Computed values

Compound & System & Functional & Remark & Result \\
\hline
near-interface O vacancy complexed with 2 H atoms at a-SiO₂/β-Ga₂O₃(2̄01) & 1.0 Å on the β-Ga₂O₃ side of interface 1 & HSE06 hybrid DFT & one site in one model; the passivant doesn't stay bonded at the defect & total spin magnetization in charge state +3 1 Bohr magnetons; Hirshfeld spin population of the most spin-polarized atom, Ga, charge state +3 0.20 Bohr magnetons \\
V_O near the a-La₂O₃/a-SiO₂ interface & within a-La₂O₃, 6.1 Å beyond interface 1, first shell of 4 La & HSE06 hybrid DFT & one site in one model & total spin magnetization in charge state +2 0.00 Bohr magnetons; R_min(La-La) across the vacancy (charge +2) 4.38 angstrom \\
interstitial O near the interface of amorphous Al2O3 on amorphous In3GaZn2O8 & 1.3 Å into the amorphous Al2O3 from interface 1, bonded to 2 O at charge +2, bonded to 3 Al at charge -2 & HSE06 hybrid DFT & one site in one model; the defect moves or rebonds away from this site; its depth differs with its charge & total spin magnetization in charge state -2 0.00 Bohr magnetons; shortest bond length of the O atom, to Al, charge state -2 1.735 angstrom; atomic charge of O in the intrinsic atomic orbital basis, charge state -2 -0.90 e \\
germanium vacancy (V_Ge) near the interface of SiO₂ with (110)-oriented Si₀.₇₅Ge₀.₂₅ biaxially strained to match silicon & 8.7 Å from interface 1 on the Si₀.₇₅Ge₀.₂₅ side, at a site with 2 Ge and 2 Si nearest neighbours & HSE06 hybrid DFT & one site in one model & total spin magnetization in charge state -3 1 Bohr magnetons; minimum cross-vacancy Si-Ge distance, q = -3 3.10 angstrom; Hirshfeld spin population of the most spin-polarized atom, Si, charge state -3 0.28 Bohr magnetons \\
oxygen interstitial close to the amorphous HfO₂/amorphous InGaZn₄O₇ interface & 1.6 Å deep into amorphous HfO₂ (interface 2), Q = +2 bonded to 1 O, Q = -2 bonded to 1 Hf + 1 In + 2 Zn & HSE06 hybrid DFT & one site in one model; its depth differs with its charge & total spin magnetization in charge state +2 2 Bohr magnetons; nearest-neighbour distance of the O atom (O–O), q = +2 1.195 angstrom; atomic charge of O in the intrinsic atomic orbital basis, charge state +2 0.11 e; Hirshfeld spin population of the most spin-polarized atom, O, charge state +2 0.99 Bohr magnetons \\
interstitial H near the interface of amorphous Al2O3 on amorphous SiO2 & 2.6 Å into the amorphous Al2O3 from interface 1, bonded to 1 O at charge +1, bonded to 2 Al at charge -1 & HSE06 hybrid DFT & one site in one model & total spin magnetization in charge state +1 0.00 Bohr magnetons; shortest bond length of the H atom, to O, charge state +1 0.983 angstrom; atomic charge of H in the intrinsic atomic orbital basis, charge state +1 0.38 e \\
oxygen interstitial (O_i) in the vicinity of the bixbyite In₂O₃(001)–amorphous Al₂O₃ interface & 7.5 Å into the bixbyite In2O3 from interface 1, bonded to 1 In + 2 O at charge +2, bonded to 4 In at charge -2 & HSE06 hybrid DFT & one site in one model & total spin magnetization in charge state +1 1 Bohr magnetons; nearest-neighbour distance of the O atom (O–O), q = +1 1.309 angstrom; atomic charge of O in the intrinsic atomic orbital basis, charge state +1 -0.15 e; Hirshfeld spin population of the most spin-polarized atom, O, charge state +1 0.53 Bohr magnetons \\
an adatom of Ti on free-standing monolayer WS2 (2H) under 2% biaxial tension & - & HSE06 hybrid DFT & such sites, shapes and spins missed their lab check & M_tot (spin only, q = +2) 2 Bohr magnetons; separation between the Ti atom and its closest neighbour, S, for q = +2 2.44 angstrom; vertical height of Ti above the outermost atomic layer of the monolayer, charge state +2 1.53 angstrom; Bader charge of the Ti atom in charge state +2 1.43 e; M_tot (spin only, q = +1) 3 Bohr magnetons; separation between the Ti atom and its closest neighbour, S, for q = +1 2.48 angstrom \\
O vacancy near the HfO₂/SiO₂/Si₀.₇₅Ge₀.₂₅(001) interface (Si₀.₇₅Ge₀.₂₅ strained to Si) & 2.5 Å from the upper (001) face of Si₀.₇₅Ge₀.₂₅, interface 1, into amorphous SiO₂, 2 Si bonded & HSE06 hybrid DFT & one site in one model & total spin magnetization in charge state 0 0.00 Bohr magnetons; R_min(Si-Si) across the vacancy (charge 0) 2.49 angstrom \\
C_O + H near the interface of amorphous SiO₂ on amorphous InGaZnO₄ & 2.2 Å deep in a-InGaZnO₄, measured from interface 2 & HSE06 hybrid DFT & one site in one model & total spin magnetization in charge state +2 1 Bohr magnetons; Hirshfeld spin population of the most spin-polarized atom, In, charge state +2 0.38 Bohr magnetons \\
a Ge dangling bond (backed by three Ge) with N in place of the Ge near the interface of SiO2 on Ge(001) & 1.0 Å into the Ge from interface 2 & HSE06 hybrid DFT & one site in one model & total spin magnetization in charge state 0 0.00 Bohr magnetons; shortest bond length of the N atom, to Ge, charge state 0 1.925 angstrom; atomic charge of N in the intrinsic atomic orbital basis, charge state 0 -0.84 e \\
interstitial O near the interface of SiO2 on Si0.5Ge0.5(001) strained to Si & 0.9 Å into the Si0.5Ge0.5 from interface 2, bonded to 1 Ge + 1 Si at charge 0, bonded to 2 Si at charge -2 & HSE06 hybrid DFT & one site in one model; its rebonding leaves an atom further out short of a bond; its depth differs with its charge & total spin magnetization in charge state -1 1 Bohr magnetons; shortest bond length of the O atom, to Si, charge state -1 1.649 angstrom; atomic charge of O in the intrinsic atomic orbital basis, charge state -1 -0.94 e; Hirshfeld spin population of the most spin-polarized atom, Ge, charge state -1 0.26 Bohr magnetons \\
one F atom on free-standing monolayer 1H-MoS2 with two S vacancies, one in each face and as close as they can be & at the transition state for passing through & HSE06-D3(BJ) on r2SCAN+rVV10 geometries & bonds of the sheet break open & total spin magnetic moment 1 Bohr magnetons; max. antiparallel local moment (PAW sphere, absolute value) 1.09 Bohr magnetons; largest per-atom magnetic moment, absolute size within its PAW sphere 1.26 Bohr magnetons; calculated band gap at Γ for a periodic sheet of 79 atoms 1.46 eV \\
Sc_Hf in free-standing monolayer 1T-HfS₂ & - & HSE06 hybrid DFT & a carrier spreads over the cell; such sites, shapes and spins missed their lab check & M_tot (spin only, q = 0) 1 Bohr magnetons; separation between the Sc atom and its closest neighbour, S, for q = 0 2.58 angstrom; Bader charge of the Sc atom in charge state 0 1.91 e \\
Si DB (3 N back-bonds) with P on the Si site, Si₃N₄ on polar GaN, near-interface & 5.1 Å into amorphous Si₃N₄ from interface 2 (N face, (0001̄), of GaN) & HSE06 hybrid DFT & one site in one model & total spin magnetization in charge state +1 1 Bohr magnetons; shortest bond length of the P atom, to N, charge state +1 1.613 angstrom; atomic charge of P in the intrinsic atomic orbital basis, charge state +1 1.39 e; Hirshfeld spin population of the most spin-polarized atom, P, charge state +1 0.50 Bohr magnetons \\
Ga vacancy near the GaN(11̄00)/SiO₂ interface & d = 6.2 Å from interface 2 into GaN, NN: 4 N & HSE06 hybrid DFT & one site in one model; the defect moves or rebonds away from this site & total spin magnetization in charge state +2 1 Bohr magnetons; R_min(N-N) across the vacancy (charge +2) 1.42 angstrom; Hirshfeld spin population of the most spin-polarized atom, N, charge state +2 0.42 Bohr magnetons \\